Crystal; Space group; Method; Result
calcium hydroxide; Pmn2_1; r2SCAN+D3; calculated band gap 4.91 eV
YbFe4Al8; I4/mmm; the free ion's multiplets; free f ion's effective moment at 300 K 4.5 μB